r²SCAN run on LiPdCuH2 in P3m1, no. 156 finished: crystallographic density Dx = 6.53 g/cm^3, energy relative to competing phases = 144 meV atom⁻¹, E_coh = 3.02 eV atom⁻¹, electronic density of states at the Fermi level N(EF) = 0.15 per eV per atom
r2SCAN+rVV10 run on Na2PtCl6 in R-3, no. 148 finished: crystallographic density Dx = 3.61 g/cm^3, E_coh = 3.17 eV atom⁻¹
r²SCAN run on Sc4Zr4Pt7Cu in P4/mmm, no. 123, non-spin-polarized finished: crystallographic density Dx = 11.26 g/cm^3, E_coh = 6.21 eV atom⁻¹, electronic density of states at the Fermi level N(EF) = 0.723 per eV per atom
r2SCAN+rVV10 run on KLiBe2F6 in I41/a finished: crystallographic density Dx = 2.31 g/cm^3, energy relative to competing phases = 12 meV atom⁻¹, E_coh = 4.96 eV atom⁻¹
r²SCAN run on BaLaFeO4 in I4mm, no. 107 finished: crystallographic density Dx = 6.37 g/cm^3, energy relative to competing phases = 37 meV atom⁻¹, E_coh = 5.94 eV atom⁻¹
r²SCAN run on cubic SrVO3 finished: crystallographic density Dx = 5.47 g/cm^3, energy relative to competing phases = -15 meV atom⁻¹, E_coh = 6.04 eV atom⁻¹, electronic density of states at the Fermi level N(EF) = 0.27 per eV per atom
r²SCAN run on Mg2CdIn in I4/mmm, no. 139 finished: crystallographic density Dx = 5.23 g/cm^3, energy relative to competing phases = 8 meV atom⁻¹, E_coh = 1.83 eV atom⁻¹, electronic density of states at the Fermi level N(EF) = 0.35 per eV per atom
LDA run on Li2HgSn in I4/mmm finished: crystallographic density Dx = 7.79 g/cm^3, electronic density of states at the Fermi level N(EF) = 0.23 per eV per atom
r2SCAN+rVV10 run on Cs2ZnGeS4 in C2, no. 5 finished: crystallographic density Dx = 3.68 g/cm^3, energy relative to competing phases = 7 meV atom⁻¹, E_coh = 3.56 eV atom⁻¹
r2SCAN+rVV10 run on KBa3SrBi3 in P6322, no. 182 finished: crystallographic density Dx = 5.66 g/cm^3, energy relative to competing phases = 26 meV atom⁻¹, E_coh = 3.20 eV atom⁻¹, electronic density of states at the Fermi level N(EF) = 0.00 per eV per atom
r2SCAN+rVV10 run on Li5B2 in R-3m, no. 166 finished: crystallographic density Dx = 0.87 g/cm^3, E_coh = 3.05 eV atom⁻¹, electronic density of states at the Fermi level N(EF) = 0.30 per eV per atom
r²SCAN run on Nb9O21(PO4) in C2, no. 5 finished: crystallographic density Dx = 4.48 g/cm^3, energy relative to competing phases = -8 meV atom⁻¹, E_coh = 6.64 eV atom⁻¹